Simulation summary

[r²SCAN+D3(BJ)-ATM] CN2O3Ti6(100) surface in C2/m, No. 12, 19.1 Å thick: E_vac − EF = 2.17 eV
[r²SCAN+rVV10] Nb2PtSi2 in C2/m, Au substituting for Pt, 1 in 6: electronic density of states near the Fermi level (within about 0.4 eV) = 0.404 states/eV per atom
[DFT (r2SCAN)] CoMnSb in Fm-3m, No. 225, Sb-site Bi (Bi(Sb)) (site 1 of 2), 1 in every 8 substituted: lattice parameter a = 11.72 Å, mean dopant–neighbour distance over the 10 closest atoms = 2.830 Å, ΔV/V (per-atom volumes) = 1.122 %
[r²SCAN+SOC] AlBInP3 in P3m1, No. 156, P-site Ge (Ge(P)) (next to 1 B), 1 in every 27 substituted: theoretical largest energy gap near the Fermi level = 0.375 eV, theoretical energy gap between occupied and unoccupied states = 0.000 eV
[MEAM (force field)] CoV in Pm-3m, (110) surface, 12.1 Å film: specific surface energy = 2.33 J/m2
[MS2] N3NbTa2 in Amm2, No. 38, N-site O (O(N)) (next to 6 Ta), doped with 16.7% oxygen: electronic density of states near the Fermi level (within about 0.4 eV) = 0.289 states/eV per atom
[BEEF-vdW] Al6Co2Ni3Rh in P4/mmm, No. 123, neutral Ni vacancy (V(Ni)) (site 1 of 2), supercell of 48 atoms: electronic density of states near the Fermi level (within about 0.4 eV) = 0.441 states/eV per atom, spin polarisation near the Fermi level = 6.98 %, total spin magnetic moment of the cell = 4.511 μB, largest on-site spin moment = 0.573 μB
[r²SCAN+rVV10] InS4Sb in P2/m, No. 10, two-dimensional structure, 3 monolayers: CBM depth below vacuum = 6.02 eV
[hybrid DFT (HSE06)] GeSnV in P3212, No. 153: theoretical VBM–CBM gap = 0.00 eV
[DFT-PBEsol] MgZn3SeTe3 in Cm, neutral Te-on-Se antisite, 32-atom cell: theoretical largest energy gap near the Fermi level = 1.106 eV, theoretical energy gap between occupied and unoccupied states = 1.106 eV
[DFT-PBEsol] Br4KRb2Tl in P2/m, No. 10, Br-site Cl (Cl(Br)) (next to 2 K, 3 Rb and 1 Tl), 1 in every 16 substituted: substitution energy E_sub = -0.23 eV
[HSEsol] GeZr2, film with its surfaces parallel to the (100) planes, ca. 8 Å thick: theoretical VBM–CBM gap = 0.00 eV
[vdW-DF2] YTaN2O in Ima2: heat of formation = -2.13 eV/atom
[DFT-PBEsol] Fe5Ni3PdPt in P4mm, No. 99: B0 = 215 GPa
[DFT (r2SCAN)] ordered PtSe1.5Te0.5 in P2/m, No. 10, Te-site Bi (Bi(Te)), 1 in every 4 substituted (remark: doubtful: it includes the strain energy of another functional's geometry): substitution energy E_sub = 0.25 eV
[hybrid DFT (HSE06)] SnZr2(101) surface in I4/mcm, No. 140, 8.7 Å thick: E_vac − EF = 3.56 eV
[hybrid DFT (HSE06)] La2Zr3Zn2 in R3m (remark: doubtful: it includes the strain energy of another functional's geometry): heat of formation = -0.09 eV/atom
[r²SCAN+rVV10] Mo2S7SeSn2 in Pm, No. 6: volume = 21.1 Å³ per atom
[hybrid DFT (HSE06)] Ir4Ru5(100) surface in I4/mmm, No. 139, 8.0 Å thick: theoretical VBM–CBM gap = 0.00 eV
[r²SCAN+D3(BJ)] ZrTi2Sn2Se10 in C2/m, sheet, 1 layer: mean nearest-neighbor separation = 2.610 Å, geometric thickness (center to center of the outermost atoms) = 3.243 Å, lattice parameter a = 3.713 Å, length of lattice vector b = 32.34 Å
[SevenNet-l3i5 (machine-learned potential)] BiOsSe(010) surface in P21/c, No. 14, 9.6 Å thick: specific surface energy = 0.70 J/m2
[AM05] Ga5La4Y in P4/mmm, No. 123: electronic density of states near the Fermi level (within about 0.2 eV) = 0.582 states/eV per atom
[PET-OMAD-S (machine-learned potential)] Al4Ge2RhY in R-3m, No. 166: G_Hill = 49.54 GPa, VRH Young's modulus = 125.3 GPa, elastic stiffness coefficient c11 = 156.1 GPa, elastic stiffness coefficient c12 = 62.21 GPa, elastic stiffness coefficient c13 = 53.54 GPa, elastic stiffness coefficient c33 = 149.8 GPa
[hybrid DFT (HSE06)] open-framework Si (Si24), substitutional Na dopant (Na(Si)) (site 2 of 3), 1 in every 36 substituted (remark: doubtful: it includes the strain energy of another functional's geometry): substitution energy E_sub = 3.19 eV